Calculated properties

With DFT-r2SCAN, we obtain for Ra2PdZrO6 (R3m) an optical dielectric constant of 5.09, a min. optical phonon freq. of 60 cm-1, a maximum phonon frequency ω_max at Γ (with NAC) of 791 cm-1, a maximum principal refractive index n_max of 2.39 and a largest principal value of Z*(Zr) of 7.62 e.

Calculations on NdPt2O4 (I4_1/a) with r²SCAN+rVV10 (remark: 4f levels left out) yield a computed energy gap of 0.00 eV.

With Boltzmann equation in PET-MAD, on a structure that the potential relaxed and DFT didn't, we obtain for cesium beryllium borate fluoride (R32) (temperature: 300) a directionally averaged lattice contribution to the thermal conductivity at 300 K (MLFF + BTE) of 3.10 W m⁻¹ K⁻¹, a BTE-calculated κ_latt in the direction of easiest heat flow at 300 K (ML interatomic potential) of 3.84 W m⁻¹ K⁻¹, a smallest eigenvalue of κ_lat (ML potential, phonon BTE, T = 300 K) of 1.61 W m⁻¹ K⁻¹, a κph anisotropy ratio (max/min, 300 K, MLFF + BTE) of 2.38, an average isotopically pure lattice thermal conductivity at 300 K (BTE, machine-learning potential) of 3.12 W m⁻¹ K⁻¹ and an avg. phonon linewidth/frequency (300 K, BTE, ML potential) of 4.1 %.

With isotropic Eliashberg theory in PBEsol, we obtain for Ba2Cu2Se (R-3m) an isotropic Eliashberg Tc of 0.0 K.